Computed values

At the r2SCAN+rVV10 level, triclinic C₅H₁₁N₂O₅P [P1̄] shows a shear modulus G of 7.1 GPa, an elastic modulus of 19.1 GPa, a ν of 0.35, a ρ of 1.63 g/cc, a B of 18.7 GPa and a universal anisotropy index A^U of 2.9.
According to r2SCAN, monoclinic TiZrC [C2/m] has an unscreened Drude plasma energy of 3.35 eV, a smallest principal Drude plasma energy ħω_p of 2.51 eV, an energy of the lowest-lying plasmon of 17.06 eV, a solar absorptance α_s (opaque) of 49 %, a daylight transmittance of a 10 nm film of 36 % and a width of the hyperbolic region of 0.00 eV.
According to r2SCAN+rVV10, triclinic C₂₀H₃₀Li₂N₂O₁₂ [P1̄] has an enthalpy of formation of -0.59 eV atom⁻¹.
According to r2SCAN+rVV10, orthorhombic Nd₂LiCsSe₄ [Cmcm] (remark: 4f levels left out) has a calculated energy band gap of 1.80 eV.
At the r2SCAN+U level, cubic UHg₂TlF₆ [Fm3̄m] shows a VBM offset between the two spin channels of 0.07 eV and an opposite-spin CBM relative to the overall CBM of 0.07 eV.
At the r2SCAN+rVV10 level, monoclinic NdPrCl₃ [C2/m] shows an electron effective mass m* of 1.80 mₑ.
At the r2SCAN level, triclinic MoSmO₄Br [P1̄] shows an average partial charge on samarium by Bader partitioning of 2.26 e, an average partial charge on molybdenum by Bader partitioning of 2.76 e, an average partial charge on oxygen by Bader partitioning of -1.08 e and an average partial charge on bromine by Bader partitioning of -0.70 e.
According to r2SCAN, Sc3ZnGa2 [P4/mmm] has an enthalpy of formation of -0.58 eV atom⁻¹.
At the r2SCAN level, V2W4Mo [P1] shows a V–W nearest-neighbor distance of 2.66 Å, a W–Mo nearest-neighbor distance of 2.67 Å and a nearest-neighbour spacing d(W–W) of 2.69 Å.
According to r2SCAN, cubic AgCo₆Sc₁₂ [Im3̄] has an enthalpy of formation of -0.15 eV atom⁻¹.
At the r2SCAN shifted to the HSE06 gap + spin-orbit coupling level, monoclinic Bi₄Al₂Sr₃ [C2/c] shows a static index of refraction (electronic only) of 4.22, a high-frequency dielectric constant ε_∞ of 17.8, a refractive index at 589 nm of 3.97, a long-wavelength birefringence of 0.871, a birefringence at a wavelength of 589 nm of 0.284 and a threshold energy for direct absorption of 1 per micrometer of 0.24 eV.
At the r2SCAN level, monoclinic Sc₆Ge₂BiTe₃ [C2/m] shows a bulk modulus K of 69 GPa.